Calculated properties

Al in Fm-3m, Au on Al's site by r2SCAN + defect scattering theory => residual resistivity per atomic percent in the dilute limit 1.84 μΩ cm per at.%
Ru in P63/mmc, B on Ru's site by PBEsol + defect scattering theory => direction-averaged residual resistivity per atomic percent in the dilute limit 7.66 μΩ cm per at.%